Computed values

Calculations on Nb2WSe4S2 (space group R3m) with r2SCAN+rVV10 yield an elastic constant (C11) of 180 GPa, an elastic constant (C12) of 56.5 GPa, an elastic constant (C13) of 9.9 GPa, an elastic constant (C33) of 49.4 GPa, an elastic constant (C44) of 10.9 GPa and an elastic constant (C14) of 0.9 GPa. Calculations on KNa6Au4 intermetallic (space group P-6m2) with r²SCAN yield a volume of 26.4 Å³/atom. Calculations on the gadolinium magnesium aluminum sulfide Gd3MgAlS7 (space group P6_3) with r2SCAN shifted to the HSE06 gap yield a refractive index at long wavelengths of 2.38, an electronic permittivity of 5.66, a refractive index at 589 nm of 2.47, a birefringence at long wavelengths of 0.008, a birefringence at 589 nm of 0.008 and a Abbe number of 20. Calculations on the cesium manganese hydride Cs3MnH6 (space group Fm-3m) with r²SCAN yield a site moments (Mn) of 3.00 μB. With r2SCAN+rVV10, we obtain for the titanium vanadium telluride TiVTe4 (space group C2/m) a states at Fermi level with spin-orbit coupling of 0.45 per eV per atom. Calculations on KPuO2(NO3)3 (space group C2/c) with r²SCAN yield a sizes of spin moments (with spin-orbit coupling, Pu) of 1.53 μB and a net spin moment (with spin-orbit coupling) of 1.91 μB per formula unit. With r2SCAN+U, we obtain for LiCuInF6 (space group P42nm) a net magnetic moment of 0.00 μB/atom. Calculations on LaPdGa3 (space group Cmcm) with r²SCAN yield a formation energy of -0.82 eV/atom. With r²SCAN, we obtain for the lanthanum iridium indium arsenide La2Ir4InAs3 (space group P-4m2) a states at the Fermi level of 0.49 per eV per atom. With r²SCAN, we obtain for the francium iron hydride Fr3FeH6 (space group Fm-3m) a mean electron effective mass of 0.66 m_e. Calculations on CoCr3(PO4)4 (space group Pm) with r2SCAN+U shifted to the HSE06 gap yield a theoretical onset above band gap of 0.13 eV, an onset of direct absorption at 10 per μm of 2.82 eV, a direct absorption at 589 nm of 0.00 per μm and an efficiency of an ideal solar cell 0.5 μm thick by direct absorption of 14.9 %. With r2SCAN+U, we obtain for the silver nickel manganese oxide Ag2NiMnO4 (space group P2/m) a bulk modulus of 153 GPa. Calculations on the yttrium nickel aluminum silicide Y2NiAl6Si4 (space group R-3m) with r²SCAN yield an interband ε2 (3 eV) of 17 and an interband ε2 (5 eV) of 11. With r²SCAN, we obtain for Pd6CuGa5 intermetallic (space group P2/m) a reflectance (450 nm) of 35 %, a reflectance (550 nm) of 48 %, a reflectance (633 nm) of 64 % and a reflectance (650 nm) of 67 %. Calculations on Zr2B3 (space group Cmcm) with r²SCAN yield a mean Bader charge (Zr) of 1.45 e and a mean Bader charge (B) of -0.97 e. Calculations on Co4Cu intermetallic (space group I4/m) with r²SCAN yield a site moments (Co) of 1.95 μB and a site moments (Cu) of 0.08 μB. Calculations on CaMg4Au intermetallic (space group Pmma) with r²SCAN yield a states at Fermi level with spin-orbit coupling of 0.40 per eV per atom. With r²SCAN, we obtain for NiGaAl4 (space group I41/amd) (remark: metallic, and in good metals electrons carry most of the heat) a bulk over shear modulus of 1.59, a longitudinal sound speed of 6.81 km/s, a transverse sound speed of 3.98 km/s, a mean sound speed of 4.42 km/s, a Debye temperature of 518 K and a minimum lattice thermal conductivity of 1.3 W/(m K). With r2SCAN+U, we obtain for the dysprosium manganese oxide DyMnO3 (space group Pnma) an effective density of valence states at 300 K of 1.1e+20 per cm³, a distance to the next valence band of its spin of 0.55 eV and a distance to the valence top of the other spin of 1.71 eV. With r²SCAN, we obtain for Li2MgTeSe4 (space group Imma) a theoretical band gap of 0.52 eV. Calculations on VIrGa intermetallic (space group P-62m) with r²SCAN yield a sizes of spin moments (with spin-orbit coupling, V) of 0.79 μB. Calculations on ErPt4In intermetallic (space group F-43m) with r²SCAN yield a mean Bader basin volume (Er) of 14.6 Å³, a mean Bader basin volume (Pt) of 18.9 Å³ and a mean Bader basin volume (In) of 17.7 Å³. Calculations on Cu6MnWSe8 (space group P-4m2) with r²SCAN yield a mean Bader charge (Cu) of 0.41 e, a mean Bader charge (Mn) of 1.01 e, a mean Bader charge (W) of 1.26 e and a mean Bader charge (Se) of -0.59 e. With r²SCAN, we obtain for La2Mn3Sn5 intermetallic (space group Ibam) a formation energy of -0.41 eV/atom.